First-principles data

SrAlSiN<sub>3</sub> [Cc] by hybrid DFT (HSE06) -> formation energy per atom -1.3 eV/atom